According to r2SCAN+rVV10, the (1 0 0) surface of MgSnFeF6 (magnesium tin iron fluoride) (C2, monoclinic) (5.3 Å film) has a maximum spin magnetic moment on a single atom of 3.452 μB.

At the DFT-HSE06 level, a neutral vacant Sb site in Ba3FeSb2O6 (P-3m1, trigonal) (36-atom cell) (remark: not the ground state) shows an electronic density of states near the Fermi level (within about 0.4 eV) of 0.170 states/eV per atom, a spin polarization around the Fermi energy of -15.98 %, a total magnetic moment per cell of 11.44 μB and a maximum spin magnetic moment on a single atom of 3.401 μB.

According to rev-vdW-DF2, the (100) surface of arsenopyrite-type RhP2 (P21/c) (10.6 Å film) (remark: doubtful: the gap is so narrow that the bands may be crossed or inverted) has a calculated lowest direct bandgap of 0.162 eV.

At the DFT-PBEsol level, MgYPt2Si2 (magnesium yttrium platinum silicide) (P-3m1, trigonal) shows a calculated bandgap energy of 0.0 eV.

At the DFT-r2SCAN level, a neutral Cu vacancy (next to 2 Cu and 10 Pt) in Pt2Cu (P-1) (36-atom cell) shows an electronic density of states near the Fermi level (within about 0.4 eV) of 0.849 states/eV per atom.

According to SOGGA, Zr substituting for Nb (next to 12 Al) in intermetallic Ti3Nb3Al10 (Cmmm, orthorhombic) (1 in 6) has an electronic density of states near the Fermi level (within about 0.4 eV) of 0.550 states/eV per atom.

According to HSE12, BaOs4Sb12 (Im-3) has an electronic density of states near the Fermi level (within about 0.4 eV) of 0.584 states/eV per atom.

At the DFT (LDA) level, Sn substituting for Mg (site 1 of 2) in Mg2ZrFeRh4 (P4/mmm) (1 in 8) shows an electronic density of states near the Fermi level (within about 0.4 eV) of 0.530 states/eV per atom, a spin polarization around the Fermi energy of -48.11 %, a total magnetic moment per cell of 16.81 μB and a maximum spin magnetic moment on a single atom of 3.160 μB.